At the r2SCAN meta-GGA level, ScCo2Al (Fm-3m) shows a width of the hyperbolic energy window of 0.00 eV, a C* of 2, a L* colour parameter of 76, an a* (+ red, − green) of 1, a color coordinate b* of 1 and a lowest plasma energy ħω_p over all polarisations of 1.97 eV.
According to HSE06 hybrid DFT, Ba₂TiSnO₆ (No. 166) has a calculated band gap of 3.99 eV.
According to rev-vdW-DF2, (CF₄)(ClF) (No. 6) has a net spin moment of 0.00 μB/atom.
According to HSE06 hybrid DFT, Cs₂RbAg₃As₂ (No. 166) has a calculated minimum direct band gap of 2.21 eV.
According to HSE06 hybrid DFT, CaIn₂P₂ (No. 194) has a calculated minimum direct band gap of 1.33 eV.
According to r2SCAN meta-GGA, HoThSbO₂ (No. 107) has a mass density of 9.31 g/cm³.
At the r2SCAN meta-GGA level, Th₅Si₃ (No. 193) shows an atomic volume of 27.1 A^3/atom.
According to r2SCAN meta-GGA, Na₂SrZnSb₂ (No. 26) has an atomic volume of 28.0 A^3/atom.
At the r²SCAN+rVV10 level, SrAl₄O₇ (No. 15) shows a net spin moment of 0.00 μB/atom.
At the r²SCAN+U level, TlCoO₂ (No. 11) shows a mass density of 8.18 g/cm³ and an energy relative to the most stable decomposition products of 89 meV atom⁻¹.
According to r2SCAN meta-GGA, BaPt₂Ga₂ (No. 14) has a formation energy of -0.92 eV/atom.
At the r2SCAN meta-GGA level, SrCdSn (No. 189) shows a formation energy of -0.60 eV/atom.